DFT results

gaseous WBr3, 10 Pa in 100 Pa of N2 / unimolecular rate theory on ωB97M-V//PBE0-D3(BJ) (remark: this method missed its lab check on main-group rates; a ground state's spin is unsure) / log10 of the upper limit to the total single-step unimolecular decomposition rate in s⁻¹ at 100 °C: -35.1 / log10 of the upper limit to the total single-step unimolecular decomposition rate in s⁻¹ at 200 °C: -25.0 / log10 of the upper limit to the total single-step unimolecular decomposition rate in s⁻¹ at 300 °C: -18.6 / log10 of the upper limit to the total single-step unimolecular decomposition rate in s⁻¹ at 400 °C: -14.1
the reaction SiI4* → SiI3* + I* on Co/Si-terminated CoSi(100) / rev-vdW-DF2 (remark: this method missed its lab check; further bonds break past the saddle) / transition-state energy referenced to the vapour-phase reactant: -3.46 eV
tetragonal PTO (space group P4mm), Ta_i center / DD-RSH-CAM (remark: a lower state may be missing; spin-orbit coupling matters here, and is left out; a less sure level; less sure for a partly filled d or f shell; an unsure finite-size correction; the guest may have taken a host atom's site; this method missed its lab check) / E(+5/+4) - E_VBM: 2.01 eV / E_CBM - E(+5/+4): 1.87 eV
Mg-substituted polar orthorhombic HfO2 with Mg on 3.12% of cation sites and 1.56% of the O sites vacant to compensate it, stress-free, one quasi-random Hf31MgO63 cell, single domain, axis 1 the long one and 3 along the polarization as counted from fluorite / HSE06 (remark: not checked against measurements) / piezoelectric tensor component d33: -1.4 pm/V / piezoelectric tensor component d31: -3.9 pm/V / piezoelectric tensor component d32: -1.7 pm/V / piezoelectric tensor component d15: -3.8 pm/V / piezoelectric tensor component d24: 5.5 pm/V / d33,f piezo coefficient of a clamped thin film (c-axis direction): -2.92 pm/V